Relaxed structures from a DFT study of Mg on Si's site at the C core of the basal 90° Shockley partial in SiC (P63mc)

They can include metastable forms and reference structures, such as a clean host or a free molecule. Learned potentials proposed many of the starting structures, and made any amorphous part.

The defect in the dipole's cell (C448MgSi447, charge -1, net moment 1 μB), relaxed in r2SCAN:
896
Lattice="19.5527 -20.1928 -1.5565 17.7566 20.1928 1.5522 0 0 12.3107" pbc="T T T"
C 8.888 -5.506 -0.064
C 17.572 -17.965 -0.015
Si 19.364 -17.342 -0.011
C 19.451 -15.449 -0.012
Si 15.938 -14.795 -0.013
Si 21.241 -14.825 -0.014
C 15.969 -12.905 -0.012
C 21.281 -12.921 -0.015
Si 14.206 -12.275 -0.012
Si 19.512 -12.288 -0.013
Si 24.853 -12.312 -0.022
C 14.204 -10.402 -0.013
C 19.52 -10.396 -0.012
C 24.864 -10.397 -0.016
Si 12.429 -9.79 -0.014
Si 17.743 -9.766 -0.011
Si 23.084 -9.757 -0.013
Si 28.433 -9.76 -0.018
C 12.411 -7.918 -0.019
C 17.721 -7.874 -0.01
C 23.075 -7.845 -0.01
C 28.442 -7.828 -0.01
Si 8.882 -7.353 -0.035
Si 14.171 -7.283 -0.012
Si 19.49 -7.242 -0.009
Si 24.858 -7.198 -0.009
Si 30.235 -7.205 -0.018
C 14.131 -5.408 -0.008
C 19.438 -5.352 -0.007
C 24.829 -5.285 -0.003
C 30.26 -5.286 -0.021
Si 10.643 -4.887 -0.019
Si 5.405 -4.816 -0.021
Si 15.876 -4.751 -0.006
Si 21.202 -4.707 -0.009
Si 32.08 -4.689 -0.012
Si 26.619 -4.618 0.031
C 10.65 -3.059 -0.009
C 5.481 -2.935 -0.017
C 15.78 -2.864 0.003
C 21.089 -2.812 -0.01
C 32.161 -2.783 -0.017
Si 13.995 -2.259 0.007
Si 3.783 -2.241 0.01
Si 19.269 -2.199 -0.004
Si 24.643 -2.116 0.012
Si 30.373 -2.107 -0.029
C 13.807 -0.384 0.034
C 19.065 -0.314 -0.001
C 36.004 -0.304 -0.007
C 26.564 -2.683 0.091
C 4.036 -0.35 0.07
Si 5.913 0.241 0.116
Si 12.021 0.227 0.102
Si 27.171 0.537 0.37
Si 9.406 0.206 1.192
C 8.069 -3.029 1.36
Si 25.081 0.534 1.404
C 8.972 2.094 1.396
C 20.22 -17.98 1.532
Si 22.029 -17.362 1.535
C 22.114 -15.465 1.527
C 16.803 -15.432 1.525
Si 23.919 -14.852 1.518
Si 18.582 -14.808 1.525
C 13.326 -12.883 1.527
C 18.621 -12.912 1.525
C 23.95 -12.938 1.519
Si 16.856 -12.281 1.525
Si 22.178 -12.296 1.523
C 11.549 -10.411 1.526
C 16.859 -10.398 1.526
C 22.19 -10.394 1.526
C 27.54 -10.408 1.521
Si 9.773 -9.808 1.523
Si 15.084 -9.776 1.527
Si 20.409 -9.763 1.527
Si 25.761 -9.756 1.523
C 9.764 -7.945 1.511
C 15.063 -7.894 1.526
C 20.391 -7.862 1.529
C 25.762 -7.831 1.528
Si 11.529 -7.325 1.526
Si 16.824 -7.257 1.529
Si 22.168 -7.227 1.529
Si 27.549 -7.188 1.534
C 6.255 -5.459 1.515
C 11.508 -5.466 1.53
C 16.774 -5.373 1.533
C 22.119 -5.331 1.531
C 27.556 -5.266 1.546
Si 8.028 -4.876 1.456
Si 13.241 -4.788 1.531
Si 18.528 -4.727 1.532
Si 23.893 -4.676 1.534
Si 29.384 -4.655 1.532
C 2.882 -2.873 1.541
C 13.167 -2.901 1.544
C 18.417 -2.835 1.536
C 23.777 -2.782 1.536
C 29.453 -2.758 1.532
Si 6.369 -2.359 1.523
Si 11.391 -2.316 1.53
Si 16.614 -2.218 1.543
Si 21.941 -2.176 1.534
Si 33.115 -2.173 1.526
C 21.698 -0.293 1.531
C 33.356 -0.28 1.5
Si 19.899 0.328 1.542
Si 35.157 0.336 1.523
Si 29.925 0.395 1.524
C 19.735 2.22 1.544
Si 5.162 2.794 1.545
Si 10.774 2.753 1.505
Si 21.475 2.865 1.541
Si 31.856 2.894 1.543
C 5.243 4.697 1.534
C 10.693 4.661 1.523
C 16.08 4.715 1.544
C 21.402 4.749 1.545
C 31.92 4.78 1.542
Si 7.06 5.302 1.497
Si 12.473 5.313 1.531
Si 17.844 5.357 1.543
Si 28.427 5.458 1.547
C 7.074 7.23 1.525
C 12.445 7.231 1.538
C 17.804 7.252 1.544
C 23.121 7.282 1.547
C 28.427 7.322 1.542
Si 10.652 7.86 1.536
Si 16.015 7.869 1.543
Si 21.344 7.887 1.544
Si 26.652 7.916 1.548
C 10.66 9.781 1.543
C 16.009 9.766 1.544
C 21.33 9.765 1.542
C 26.644 9.775 1.538
Si 14.23 10.405 1.544
Si 19.558 10.395 1.543
Si 24.867 10.383 1.54
C 24.865 12.249 1.534
C 14.252 12.312 1.547
C 19.571 12.286 1.544
Si 16.04 12.93 1.546
Si 21.346 12.897 1.541
C 16.094 14.824 1.548
C 21.385 14.777 1.542
Si 17.89 15.449 1.548
Si 27.661 -2.093 1.607
C 11.149 -0.443 1.602
C 1.335 -0.318 1.551
C 16.405 -0.334 1.562
Si 3.142 0.302 1.567
Si 14.585 0.287 1.587
C 3.333 2.193 1.554
C 14.435 2.18 1.572
C 30.082 2.288 1.558
C 24.914 2.386 1.551
Si 16.181 2.824 1.557
Si 26.664 2.991 1.602
C 26.667 4.846 1.573
Si 23.15 5.404 1.551
C 18 17.345 1.554
Si 16.253 17.994 1.551
C 28.155 -0.239 1.737
C 6.737 -0.525 1.754
C 8.274 -0.526 2.466
Si 8.806 -2.356 2.903
Si 8.882 -7.341 3.045
C 8.876 -5.483 3.02
Si 24.684 -2.12 3.044
C 24.414 -0.237 3.001
C 30.817 -0.248 3.014
Si 22.559 0.359 3.05
Si 7.946 2.718 2.957
C 7.955 4.642 3.021
C 17.566 -17.964 3.064
Si 19.357 -17.341 3.066
C 19.447 -15.447 3.064
Si 15.948 -14.782 3.066
Si 21.238 -14.822 3.063
C 15.976 -12.897 3.066
C 21.279 -12.919 3.062
Si 14.208 -12.277 3.067
Si 19.51 -12.288 3.064
Si 24.855 -12.313 3.055
C 14.206 -10.405 3.066
C 19.519 -10.396 3.066
C 24.866 -10.399 3.062
Si 12.432 -9.795 3.064
Si 17.741 -9.767 3.066
Si 23.085 -9.758 3.064
Si 28.433 -9.761 3.063
C 12.418 -7.928 3.059
C 17.72 -7.875 3.068
C 23.076 -7.845 3.067
C 28.442 -7.829 3.073
Si 14.173 -7.284 3.064
Si 19.489 -7.242 3.068
Si 24.859 -7.201 3.067
Si 30.235 -7.205 3.074
C 14.133 -5.409 3.065
C 19.436 -5.353 3.071
C 24.832 -5.289 3.069
C 30.261 -5.287 3.083
Si 5.408 -4.818 3.064
Si 10.616 -4.834 3.051
Si 15.874 -4.746 3.071
Si 21.2 -4.709 3.07
Si 32.086 -4.696 3.073
Si 26.622 -4.621 3.075
C 5.492 -2.942 3.071
C 10.572 -2.945 3.06
C 15.772 -2.855 3.079
C 21.083 -2.817 3.071
C 32.18 -2.801 3.077
C 26.572 -2.688 3.078
Si 3.782 -2.248 3.078
Si 13.979 -2.247 3.086
Si 19.266 -2.2 3.075
Si 30.411 -2.111 3.069
C 3.967 -0.351 3.107
C 13.705 -0.367 3.141
C 19.054 -0.317 3.075
C 35.994 -0.302 3.074
Si 5.763 0.241 3.142
Si 0.497 0.321 3.092
Si 17.256 0.311 3.089
Si 32.56 0.361 3.051
C 6.062 2.13 3.062
C 11.668 2.115 3.108
C 17.093 2.204 3.092
C 22.361 2.246 3.082
C 32.706 2.255 3.075
C 27.527 2.377 3.148
Si 13.464 2.779 3.09
Si 18.839 2.844 3.084
Si 24.075 2.929 3.101
Si 34.48 2.871 3.075
Si 29.277 2.999 3.092
C 13.382 4.68 3.08
C 18.749 4.731 3.082
C 24.034 4.801 3.101
C 29.3 4.851 3.082
Si 9.763 5.276 3.054
Si 15.16 5.333 3.081
Si 20.505 5.374 3.083
Si 25.785 5.445 3.107
Si 31.07 5.436 3.081
C 9.759 7.209 3.074
C 15.125 7.239 3.082
C 20.467 7.263 3.083
C 25.772 7.311 3.091
Si 7.978 7.86 3.066
Si 13.332 7.859 3.079
Si 18.685 7.878 3.082
Si 23.996 7.903 3.085
Si 29.311 7.919 3.082
C 13.333 9.769 3.083
C 18.674 9.765 3.082
C 23.984 9.769 3.079
Si 11.554 10.421 3.08
Si 16.899 10.399 3.082
Si 22.211 10.39 3.08
C 11.569 12.347 3.085
C 16.919 12.298 3.084
C 22.216 12.269 3.079
Si 18.699 12.917 3.083
Si 23.99 12.867 3.073
Si 13.366 12.952 3.084
C 18.751 14.807 3.086
C 13.41 14.853 3.085
Si 20.536 15.426 3.084
Si 15.22 15.467 3.086
C 15.325 17.366 3.087
Si 18.906 17.978 3.094
Si 11.819 0.217 3.189
Si 27.875 0.564 3.443
Si 8.338 0.214 4.291
C 8.054 -3.008 4.495
Si 29.968 0.54 4.472
C 8.79 2.082 4.5
C 20.217 -17.978 4.601
Si 22.023 -17.359 4.602
C 22.112 -15.463 4.598
C 16.801 -15.434 4.605
Si 18.581 -14.81 4.605
Si 23.917 -14.849 4.592
C 13.323 -12.89 4.606
C 18.621 -12.913 4.604
C 23.95 -12.937 4.593
Si 16.856 -12.281 4.606
Si 22.177 -12.296 4.6
C 11.55 -10.411 4.603
C 16.859 -10.398 4.606
C 22.189 -10.394 4.603
C 27.538 -10.408 4.598
Si 9.773 -9.809 4.598
Si 15.084 -9.775 4.605
Si 20.409 -9.761 4.604
Si 25.761 -9.755 4.602
C 9.765 -7.947 4.584
C 15.062 -7.892 4.604
C 20.393 -7.86 4.607
C 25.76 -7.829 4.607
Si 11.528 -7.324 4.59
Si 16.824 -7.256 4.607
Si 22.17 -7.224 4.607
Si 27.544 -7.179 4.612
C 6.256 -5.464 4.596
C 11.507 -5.462 4.583
C 16.772 -5.372 4.61
C 22.126 -5.326 4.608
C 27.534 -5.243 4.625
Si 8.019 -4.868 4.555
Si 13.247 -4.798 4.604
Si 18.526 -4.727 4.61
Si 23.904 -4.669 4.606
Si 29.338 -4.604 4.608
C 2.886 -2.867 4.619
C 13.181 -2.919 4.615
C 18.413 -2.835 4.614
C 23.811 -2.766 4.599
C 29.336 -2.629 4.604
Si 11.412 -2.366 4.628
Si 6.374 -2.298 4.607
Si 16.612 -2.217 4.618
Si 21.952 -2.174 4.603
Si 33.125 -2.174 4.608
C 1.353 -0.318 4.638
C 16.411 -0.332 4.626
C 21.7 -0.294 4.58
C 33.356 -0.282 4.606
Si 14.597 0.286 4.643
Si 19.899 0.327 4.603
Si 35.153 0.337 4.615
Si 25.121 0.386 4.6
C 3.358 2.189 4.63
C 14.407 2.179 4.628
C 19.735 2.219 4.619
C 24.961 2.285 4.633
C 30.14 2.391 4.621
Si 10.678 2.687 4.602
Si 5.199 2.781 4.622
Si 16.171 2.823 4.624
Si 21.471 2.865 4.618
Si 31.89 2.937 4.617
C 10.654 4.62 4.609
C 5.253 4.688 4.611
C 16.078 4.713 4.621
C 21.4 4.751 4.621
C 26.665 4.833 4.649
C 31.939 4.809 4.618
Si 7.065 5.292 4.583
Si 12.454 5.292 4.615
Si 17.845 5.356 4.62
Si 23.144 5.417 4.627
Si 28.427 5.447 4.631
C 7.079 7.222 4.601
C 12.437 7.215 4.617
C 17.803 7.252 4.621
C 23.118 7.29 4.624
C 28.427 7.315 4.623
Si 10.652 7.852 4.612
Si 16.014 7.869 4.62
Si 21.342 7.89 4.622
Si 26.652 7.914 4.626
C 10.659 9.775 4.617
C 16.009 9.766 4.62
C 21.329 9.767 4.62
C 26.644 9.773 4.616
Si 14.23 10.404 4.62
Si 19.557 10.396 4.621
Si 24.869 10.384 4.617
C 14.251 12.313 4.622
C 19.571 12.286 4.621
C 24.866 12.252 4.612
Si 16.04 12.93 4.622
Si 21.346 12.897 4.619
C 16.093 14.825 4.624
C 21.387 14.777 4.62
Si 17.889 15.451 4.625
C 17.999 17.348 4.631
Si 16.249 17.995 4.629
Si 27.381 -2.065 4.673
C 6.589 -0.404 4.685
Si 3.174 0.298 4.663
Si 26.671 2.973 4.675
C 11.025 -0.539 4.841
C 26.896 -0.232 4.799
C 9.479 -0.557 5.515
Si 8.971 -2.386 5.971
C 17.572 -17.965 6.139
Si 19.363 -17.343 6.143
C 19.451 -15.449 6.142
Si 15.938 -14.795 6.143
Si 21.241 -14.825 6.141
C 15.969 -12.905 6.143
C 21.281 -12.921 6.14
Si 14.206 -12.275 6.143
Si 19.512 -12.288 6.142
Si 24.852 -12.312 6.133
C 14.204 -10.402 6.143
C 19.52 -10.396 6.143
C 24.864 -10.397 6.14
Si 12.429 -9.79 6.142
Si 17.743 -9.766 6.144
Si 23.084 -9.756 6.142
Si 28.433 -9.759 6.139
C 12.411 -7.918 6.137
C 17.721 -7.874 6.145
C 23.075 -7.844 6.145
C 28.441 -7.828 6.145
Si 8.882 -7.354 6.12
Si 14.171 -7.283 6.144
Si 19.49 -7.241 6.146
Si 24.858 -7.198 6.146
Si 30.235 -7.205 6.137
C 8.888 -5.507 6.092
C 14.13 -5.407 6.147
C 19.437 -5.352 6.148
C 30.259 -5.286 6.133
Si 10.642 -4.889 6.137
Si 5.406 -4.813 6.133
Si 15.874 -4.748 6.15
Si 21.202 -4.707 6.146
Si 32.08 -4.689 6.143
C 10.649 -3.061 6.147
C 5.485 -2.929 6.133
C 21.089 -2.812 6.144
C 32.161 -2.783 6.138
Si 30.373 -2.107 6.126
C 24.237 -0.262 6.104
C 36.004 -0.304 6.147
C 30.639 -0.215 6.079
Si 22.494 0.35 6.13
Si 32.493 0.371 6.123
C 11.693 2.119 6.143
Si 7.948 2.723 6.092
C 7.955 4.646 6.124
Si 9.759 5.284 6.147
C 9.758 7.214 6.149
Si 7.977 7.861 6.145
C 24.829 -5.285 6.151
Si 26.619 -4.618 6.186
C 15.774 -2.858 6.158
C 26.564 -2.683 6.246
Si 13.987 -2.254 6.162
Si 3.786 -2.239 6.164
Si 19.268 -2.198 6.15
Si 24.643 -2.116 6.167
C 13.787 -0.367 6.187
C 4.046 -0.347 6.223
C 19.063 -0.314 6.153
Si 11.988 0.226 6.233
Si 0.492 0.322 6.163
Si 17.249 0.31 6.167
C 6.087 2.14 6.178
C 17.086 2.203 6.161
C 22.353 2.245 6.153
C 32.694 2.257 6.154
C 27.516 2.354 6.227
Si 13.473 2.794 6.159
Si 18.837 2.841 6.158
Si 24.07 2.934 6.155
Si 29.268 2.947 6.175
Si 34.476 2.868 6.156
C 13.386 4.688 6.158
C 18.749 4.729 6.16
C 24.032 4.803 6.159
C 29.294 4.82 6.168
Si 15.163 5.337 6.158
Si 20.505 5.373 6.161
Si 25.785 5.443 6.181
Si 31.063 5.425 6.159
C 15.126 7.24 6.158
C 20.467 7.262 6.16
C 25.771 7.309 6.167
Si 13.333 7.858 6.157
Si 18.685 7.878 6.16
Si 23.995 7.903 6.163
Si 29.311 7.92 6.159
C 13.335 9.767 6.157
C 18.674 9.765 6.159
C 23.984 9.769 6.157
Si 11.556 10.417 6.157
Si 16.899 10.399 6.159
Si 22.211 10.39 6.158
C 11.575 12.336 6.161
C 16.918 12.298 6.161
C 22.217 12.268 6.157
Si 13.369 12.95 6.162
Si 18.699 12.918 6.161
Si 23.991 12.865 6.152
C 13.416 14.85 6.166
C 18.751 14.808 6.163
Si 20.537 15.43 6.162
Si 15.223 15.466 6.165
C 15.331 17.364 6.168
Si 18.909 17.98 6.173
Si 5.927 0.243 6.276
Si 27.171 0.537 6.526
Si 9.396 0.205 7.369
C 8.066 -3.033 7.516
Si 8.027 -4.878 7.612
Si 25.081 0.534 7.559
C 8.956 2.093 7.573
C 20.22 -17.981 7.685
Si 22.028 -17.364 7.686
C 22.114 -15.467 7.681
C 16.804 -15.432 7.681
Si 23.918 -14.854 7.674
Si 18.583 -14.809 7.68
C 13.326 -12.883 7.683
C 18.622 -12.912 7.681
C 23.951 -12.939 7.674
Si 16.856 -12.282 7.681
Si 22.179 -12.297 7.679
C 11.549 -10.411 7.682
C 16.859 -10.398 7.681
C 22.19 -10.394 7.681
C 27.535 -10.398 7.676
Si 9.772 -9.808 7.679
Si 15.084 -9.776 7.682
Si 20.409 -9.763 7.682
Si 25.759 -9.752 7.679
C 9.764 -7.944 7.666
C 15.063 -7.894 7.681
C 20.391 -7.862 7.684
C 25.76 -7.828 7.684
Si 11.529 -7.325 7.682
Si 16.824 -7.257 7.684
Si 22.167 -7.226 7.684
Si 27.548 -7.187 7.689
C 6.254 -5.46 7.669
C 11.508 -5.465 7.686
C 16.774 -5.373 7.687
C 22.119 -5.331 7.686
C 27.556 -5.266 7.701
Si 13.241 -4.788 7.686
Si 18.528 -4.727 7.687
Si 23.893 -4.676 7.688
Si 29.384 -4.655 7.687
C 2.881 -2.874 7.693
C 13.167 -2.9 7.7
C 18.416 -2.834 7.69
C 23.777 -2.781 7.691
C 29.453 -2.758 7.688
Si 6.367 -2.361 7.679
Si 11.391 -2.317 7.684
Si 16.613 -2.218 7.698
Si 21.941 -2.175 7.688
Si 33.115 -2.173 7.681
C 11.149 -0.436 7.749
C 1.333 -0.319 7.702
C 16.402 -0.334 7.714
C 21.698 -0.293 7.686
C 33.356 -0.28 7.654
Si 3.139 0.302 7.717
Si 14.581 0.285 7.74
Si 19.899 0.328 7.696
Si 35.157 0.336 7.677
Si 29.925 0.395 7.679
C 3.325 2.193 7.693
C 14.422 2.179 7.694
C 19.735 2.22 7.698
C 30.082 2.288 7.713
C 24.914 2.386 7.707
Si 5.15 2.796 7.685
Si 10.738 2.771 7.678
Si 16.178 2.824 7.698
Si 21.475 2.865 7.696
Si 31.856 2.894 7.698
C 5.239 4.698 7.684
C 10.686 4.668 7.688
C 16.078 4.715 7.698
C 21.402 4.749 7.7
C 26.667 4.846 7.729
C 31.92 4.78 7.698
Si 7.056 5.305 7.667
Si 12.47 5.315 7.701
Si 17.844 5.357 7.698
Si 23.15 5.404 7.706
Si 28.427 5.458 7.703
C 7.072 7.232 7.678
C 12.444 7.231 7.698
C 17.803 7.252 7.698
C 23.121 7.282 7.702
C 28.427 7.322 7.698
Si 10.651 7.862 7.691
Si 16.015 7.87 7.698
Si 21.344 7.887 7.699
Si 26.652 7.915 7.703
C 10.66 9.782 7.692
C 16.009 9.766 7.697
C 21.33 9.764 7.697
C 26.644 9.775 7.693
Si 14.229 10.405 7.697
Si 19.558 10.396 7.698
Si 24.867 10.382 7.695
C 24.865 12.248 7.69
C 14.252 12.312 7.7
C 19.571 12.286 7.699
Si 16.04 12.93 7.7
Si 21.346 12.898 7.696
C 16.094 14.825 7.703
C 21.387 14.779 7.697
Si 17.89 15.449 7.703
C 18 17.345 7.708
Si 16.252 17.994 7.705
Si 27.661 -2.093 7.762
Si 26.664 2.991 7.757
C 6.731 -0.527 7.908
C 28.155 -0.239 7.893
C 8.261 -0.535 8.629
Si 8.799 -2.354 9.061
C 11.8 2.05 9.076
Si 7.881 2.704 9.135
C 17.568 -17.965 9.22
Si 19.36 -17.342 9.223
C 19.448 -15.449 9.22
Si 15.949 -14.782 9.221
Si 21.239 -14.824 9.219
C 15.976 -12.897 9.221
C 21.28 -12.921 9.218
Si 14.209 -12.277 9.223
Si 19.511 -12.289 9.22
Si 24.857 -12.313 9.211
C 14.206 -10.405 9.222
C 19.519 -10.396 9.221
C 24.865 -10.397 9.217
Si 12.432 -9.795 9.22
Si 17.742 -9.767 9.222
Si 23.085 -9.757 9.22
Si 28.433 -9.759 9.218
C 12.418 -7.928 9.215
C 17.72 -7.875 9.223
C 23.075 -7.845 9.223
C 28.441 -7.826 9.228
Si 8.882 -7.34 9.201
Si 14.173 -7.284 9.219
Si 19.489 -7.243 9.223
Si 24.858 -7.199 9.223
Si 30.234 -7.205 9.23
C 8.876 -5.482 9.175
C 14.134 -5.408 9.22
C 19.436 -5.353 9.226
C 24.831 -5.288 9.224
C 30.262 -5.286 9.239
Si 5.405 -4.822 9.218
Si 10.615 -4.83 9.207
Si 15.876 -4.749 9.227
Si 21.2 -4.709 9.225
Si 32.087 -4.697 9.229
Si 26.622 -4.621 9.23
C 5.486 -2.949 9.223
C 10.57 -2.937 9.216
C 15.776 -2.858 9.235
C 21.083 -2.817 9.226
C 32.181 -2.801 9.233
C 26.572 -2.687 9.234
Si 3.777 -2.251 9.232
Si 13.985 -2.254 9.244
Si 19.266 -2.2 9.23
Si 24.684 -2.12 9.2
Si 30.411 -2.112 9.224
C 19.054 -0.316 9.229
C 35.994 -0.303 9.228
C 24.414 -0.237 9.156
C 30.818 -0.248 9.169
Si 0.496 0.32 9.246
Si 17.255 0.311 9.243
Si 22.558 0.359 9.205
Si 32.561 0.361 9.206
C 6.002 2.129 9.193
C 17.087 2.204 9.238
C 22.36 2.246 9.237
C 32.707 2.255 9.231
Si 13.494 2.79 9.24
Si 18.835 2.844 9.235
Si 34.482 2.87 9.23
Si 29.277 2.999 9.248
C 7.948 4.642 9.18
C 13.387 4.688 9.238
C 18.748 4.731 9.236
C 29.3 4.851 9.238
Si 9.765 5.301 9.24
Si 15.16 5.338 9.239
Si 20.505 5.374 9.238
Si 31.07 5.436 9.236
C 9.746 7.239 9.212
C 15.129 7.243 9.236
C 20.467 7.263 9.238
C 25.771 7.311 9.246
Si 7.976 7.871 9.22
Si 13.337 7.868 9.239
Si 18.685 7.878 9.237
Si 23.995 7.903 9.241
Si 29.311 7.919 9.237
C 13.335 9.777 9.234
C 18.673 9.765 9.237
C 23.984 9.769 9.235
Si 11.553 10.421 9.236
Si 16.898 10.399 9.237
Si 22.211 10.39 9.236
C 11.568 12.348 9.239
C 16.918 12.298 9.239
C 22.216 12.269 9.235
Si 18.698 12.917 9.238
Si 23.989 12.867 9.228
Si 13.366 12.952 9.238
C 18.751 14.807 9.24
C 13.41 14.853 9.239
Si 20.536 15.426 9.238
Si 15.22 15.467 9.241
C 15.325 17.366 9.242
Si 18.906 17.978 9.247
C 3.952 -0.355 9.259
C 13.719 -0.38 9.297
Si 5.744 0.238 9.294
Si 11.848 0.205 9.338
C 27.528 2.377 9.304
Si 24.074 2.929 9.257
C 24.034 4.801 9.256
Si 25.785 5.445 9.262
Si 27.876 0.564 9.598
Si 8.284 0.211 10.456
Si 29.969 0.54 10.627
C 8.559 2.008 10.647
Si 23.918 -14.853 10.748
C 23.951 -12.938 10.75
C 9.765 -7.947 10.739
Si 11.528 -7.323 10.745
C 11.507 -5.461 10.738
Si 8.017 -4.867 10.711
C 8.048 -3.009 10.651
C 21.699 -0.294 10.736
Si 7.066 5.29 10.74
C 20.219 -17.979 10.761
Si 22.027 -17.361 10.764
C 22.113 -15.465 10.757
C 16.802 -15.435 10.76
Si 18.582 -14.81 10.76
C 13.323 -12.89 10.761
C 18.621 -12.913 10.76
Si 16.857 -12.281 10.761
Si 22.179 -12.297 10.755
C 11.55 -10.411 10.758
C 16.859 -10.398 10.761
C 22.19 -10.394 10.758
C 27.535 -10.401 10.754
Si 9.773 -9.809 10.754
Si 15.084 -9.775 10.76
Si 20.409 -9.762 10.76
Si 25.76 -9.752 10.756
C 15.062 -7.892 10.76
C 20.393 -7.861 10.762
C 25.759 -7.827 10.762
Si 16.824 -7.257 10.762
Si 22.17 -7.224 10.762
Si 27.544 -7.178 10.767
C 6.254 -5.465 10.752
C 16.774 -5.374 10.765
C 22.126 -5.326 10.764
C 27.534 -5.242 10.78
Si 13.247 -4.798 10.76
Si 18.527 -4.727 10.766
Si 23.904 -4.669 10.762
Si 29.338 -4.604 10.764
C 2.884 -2.869 10.775
C 13.183 -2.921 10.771
C 18.416 -2.836 10.769
C 23.811 -2.766 10.754
C 29.336 -2.629 10.76
Si 11.415 -2.359 10.786
Si 6.36 -2.308 10.762
Si 16.616 -2.219 10.774
Si 21.952 -2.173 10.758
Si 33.125 -2.174 10.763
Si 27.381 -2.065 10.829
C 6.553 -0.433 10.838
C 1.348 -0.32 10.794
C 16.418 -0.334 10.781
C 33.357 -0.282 10.761
Si 3.168 0.295 10.819
Si 14.606 0.283 10.801
Si 19.898 0.327 10.758
Si 35.155 0.337 10.771
Si 25.121 0.386 10.756
C 3.346 2.186 10.787
C 14.423 2.175 10.783
C 19.73 2.22 10.773
C 24.961 2.285 10.788
C 30.14 2.391 10.776
Mg 10.587 2.642 10.801
Si 5.183 2.776 10.777
Si 16.176 2.824 10.779
Si 21.468 2.865 10.773
Si 31.89 2.937 10.772
Si 26.67 2.973 10.831
C 5.249 4.686 10.767
C 16.081 4.715 10.776
C 10.663 4.791 10.756
C 21.399 4.751 10.777
C 26.664 4.833 10.804
C 31.94 4.809 10.773
Si 12.434 5.312 10.772
Si 17.845 5.357 10.776
Si 23.144 5.416 10.782
Si 28.427 5.447 10.786
C 7.08 7.227 10.757
C 12.456 7.243 10.773
C 17.805 7.253 10.776
C 23.117 7.29 10.779
C 28.427 7.315 10.778
Si 10.653 7.847 10.768
Si 16.016 7.871 10.776
Si 21.341 7.89 10.777
Si 26.652 7.914 10.781
C 10.658 9.778 10.772
C 16.009 9.768 10.776
C 21.328 9.766 10.775
C 26.644 9.773 10.771
Si 14.229 10.407 10.775
Si 19.557 10.396 10.776
Si 24.868 10.384 10.772
C 14.251 12.315 10.777
C 19.57 12.285 10.777
C 24.866 12.253 10.767
Si 16.039 12.931 10.778
Si 21.344 12.896 10.774
C 16.094 14.825 10.779
C 21.384 14.775 10.775
Si 17.889 15.45 10.78
C 17.999 17.348 10.786
Si 16.249 17.994 10.783
C 11.031 -0.525 11.005
C 26.895 -0.232 10.954
C 9.477 -0.552 11.659
Si 8.972 -2.381 12.121
C 30.639 -0.216 12.234
Si 7.917 2.703 12.221
C 24.236 -0.262 12.259
Si 0.492 0.322 12.321
Si 17.25 0.311 12.324
Si 22.493 0.35 12.285
Si 32.494 0.371 12.279
C 17.085 2.203 12.322
C 22.351 2.245 12.308
C 32.695 2.257 12.31
Si 13.497 2.79 12.332
Si 18.835 2.841 12.316
Si 24.069 2.934 12.31
Si 29.268 2.947 12.33
Si 34.477 2.867 12.312
C 7.956 4.642 12.274
C 13.392 4.691 12.309
C 18.749 4.729 12.316
C 24.031 4.802 12.314
C 29.294 4.82 12.323
Si 9.77 5.299 12.275
Si 15.161 5.339 12.312
Si 20.505 5.373 12.316
Si 25.784 5.442 12.336
Si 31.063 5.425 12.314
C 9.749 7.238 12.32
C 15.131 7.244 12.314
C 20.467 7.262 12.316
C 25.771 7.309 12.322
Si 7.978 7.869 12.302
Si 13.338 7.867 12.308
Si 18.685 7.878 12.315
Si 23.995 7.903 12.318
Si 29.311 7.92 12.315
C 13.337 9.774 12.316
C 18.673 9.765 12.315
C 23.984 9.769 12.312
Si 11.555 10.416 12.312
Si 16.898 10.399 12.315
Si 22.211 10.389 12.313
C 11.574 12.336 12.317
C 16.918 12.298 12.317
C 22.216 12.268 12.312
Si 13.368 12.949 12.319
Si 18.698 12.918 12.316
Si 23.99 12.865 12.307
C 13.416 14.85 12.322
C 18.75 14.808 12.318
Si 20.536 15.428 12.317
Si 15.223 15.466 12.32
C 15.331 17.364 12.323
Si 18.908 17.978 12.328
C 6.053 2.136 12.35
C 27.516 2.354 12.382
C 11.835 2.057 12.452
